- wurtzite-stannite Ag2HgSe4Sn: r²SCAN+rVV10 reflectance (λ = 450 nm) 32 %, reflectance (λ = 550 nm) 29 %, reflectance (λ = 633 nm) 28 %, reflectance (λ = 650 nm) 28 %
- PtRh2Sc4Sn (R-3m): DFT (r2SCAN) reflectance (λ = 450 nm) 37 %, reflectance (λ = 550 nm) 30 %, reflectance (λ = 633 nm) 44 %, reflectance (λ = 650 nm) 48 %
- InPt3 (I4/mmm): DFT (r2SCAN) reflectance (λ = 450 nm) 58 %, reflectance (λ = 550 nm) 64 %, reflectance (λ = 633 nm) 67 %, reflectance (λ = 650 nm) 66 %
- Ag5Ga2Sn2 (P-1): DFT (r2SCAN) reflectance (λ = 450 nm) 72 %, reflectance (λ = 550 nm) 72 %, reflectance (λ = 633 nm) 72 %, reflectance (λ = 650 nm) 72 %
- Cu2Ni2P4Sr3 (P-3m1): DFT (r2SCAN) reflectance (λ = 450 nm) 28 %, reflectance (λ = 550 nm) 37 %, reflectance (λ = 633 nm) 33 %, reflectance (λ = 650 nm) 35 %
- CuPtTi2 (I4/mmm): DFT (r2SCAN) reflectance (λ = 450 nm) 46 %, reflectance (λ = 550 nm) 49 %, reflectance (λ = 633 nm) 59 %, reflectance (λ = 650 nm) 60 %
- NbRh5Zr6 (Immm): DFT (r2SCAN) reflectance (λ = 450 nm) 52 %, reflectance (λ = 550 nm) 56 %, reflectance (λ = 633 nm) 61 %, reflectance (λ = 650 nm) 62 %
- Au3GeBi2 (Imm2): DFT (r2SCAN) reflectance (λ = 450 nm) 71 %, reflectance (λ = 550 nm) 73 %, reflectance (λ = 633 nm) 72 %, reflectance (λ = 650 nm) 73 %
- LuNi2Si2 (I4/mmm): DFT (r2SCAN) reflectance (λ = 450 nm) 37 %, reflectance (λ = 550 nm) 42 %, reflectance (λ = 633 nm) 51 %, reflectance (λ = 650 nm) 54 %
- ScSi2 (I41/amd): DFT (r2SCAN) reflectance (λ = 450 nm) 49 %, reflectance (λ = 550 nm) 52 %, reflectance (λ = 633 nm) 53 %, reflectance (λ = 650 nm) 53 %
- Hf3RhO (Cmcm): DFT (r2SCAN) reflectance (λ = 450 nm) 47 %, reflectance (λ = 550 nm) 49 %, reflectance (λ = 633 nm) 52 %, reflectance (λ = 650 nm) 52 %
- BiPd4Sb (C2/m): DFT (r2SCAN) reflectance (λ = 450 nm) 53 %, reflectance (λ = 550 nm) 51 %, reflectance (λ = 633 nm) 56 %, reflectance (λ = 650 nm) 57 %
- Rh4TiZn2Zr (P4/mmm): DFT (r2SCAN) reflectance (λ = 450 nm) 52 %, reflectance (λ = 550 nm) 36 %, reflectance (λ = 633 nm) 52 %, reflectance (λ = 650 nm) 54 %
- filled skutterudite As12BaRu4: DFT (r2SCAN) reflectance (λ = 450 nm) 50 %, reflectance (λ = 550 nm) 47 %, reflectance (λ = 633 nm) 42 %, reflectance (λ = 650 nm) 40 %
- PtS2V (P63/mmc): DFT (r2SCAN) reflectance (λ = 450 nm) 47 %, reflectance (λ = 550 nm) 44 %, reflectance (λ = 633 nm) 46 %, reflectance (λ = 650 nm) 46 %
- Ag3Pd3Pt (R-3): DFT (r2SCAN) reflectance (λ = 450 nm) 57 %, reflectance (λ = 550 nm) 61 %, reflectance (λ = 633 nm) 63 %, reflectance (λ = 650 nm) 64 %
- Bi2Mg6Ni (P-62m): DFT (r2SCAN) reflectance (λ = 450 nm) 63 %, reflectance (λ = 550 nm) 65 %, reflectance (λ = 633 nm) 62 %, reflectance (λ = 650 nm) 61 %
- La2P3 (R-3m): DFT (r2SCAN) reflectance (λ = 450 nm) 42 %, reflectance (λ = 550 nm) 46 %, reflectance (λ = 633 nm) 51 %, reflectance (λ = 650 nm) 51 %
- BIr6Mg2 (Fm-3m): DFT (r2SCAN) reflectance (λ = 450 nm) 51 %, reflectance (λ = 550 nm) 66 %, reflectance (λ = 633 nm) 64 %, reflectance (λ = 650 nm) 64 %
- Ga4La3Mg2 (C2/m): DFT (r2SCAN) reflectance (λ = 450 nm) 54 %, reflectance (λ = 550 nm) 54 %, reflectance (λ = 633 nm) 52 %, reflectance (λ = 650 nm) 52 %
- Ru7Si6Zr4 (Im-3m): DFT (r2SCAN) reflectance (λ = 450 nm) 52 %, reflectance (λ = 550 nm) 59 %, reflectance (λ = 633 nm) 56 %, reflectance (λ = 650 nm) 55 %
- Nb5S4 (I4/m): DFT (r2SCAN) reflectance (λ = 450 nm) 51 %, reflectance (λ = 550 nm) 51 %, reflectance (λ = 633 nm) 54 %, reflectance (λ = 650 nm) 54 %
- H4Ti2Zr (Fd-3m): DFT (r2SCAN) reflectance (λ = 450 nm) 46 %, reflectance (λ = 550 nm) 60 %, reflectance (λ = 633 nm) 69 %, reflectance (λ = 650 nm) 69 %
- La3Ag (P4/mmm): DFT (r2SCAN) reflectance (λ = 450 nm) 62 %, reflectance (λ = 550 nm) 68 %, reflectance (λ = 633 nm) 68 %, reflectance (λ = 650 nm) 68 %